DFT results

We ran PET-OMat-S (machine-learned potential) on trigonal LiAg in P3m1 (+2% uniaxial strain along [11-20]) and found that its elastic strain energy is 0.515 meV atom⁻¹ and its σ (uniaxial, tension positive) is 0.582 GPa.
When rhombohedral Ti2Nb2VN5 in R3m (+1.5% biaxial strain in the (0001) plane) is calculated with LDA, the atomic volume is 9.6 Å³/atom.
We ran PBE on monoclinic Nb2O5 (niobium pentoxide) in P2/m (-2% uniaxial strain along [010]) and found that its direction-averaged hole mass m_h (harmonic mean) is 1.840 mₑ, its elastic strain energy is 5.889 meV atom⁻¹ and its σ (uniaxial, tension positive) is -6.011 GPa.
We ran r²SCAN+D3(BJ) on rhombohedral Bi2S3 (bismuth sulfide) in R-3m (remark: without LO-TO splitting) and found that its ω_max(Γ) is 271 cm⁻¹.